PBE+D3(BJ) run on BiSbS3 (C2/m) finished: theoretical smallest direct gap = 0.267 eV
HSE06@PBE run on BiSbSeTe2 (R3m), sheet, 3 layers finished: theoretical smallest direct gap = 0.501 eV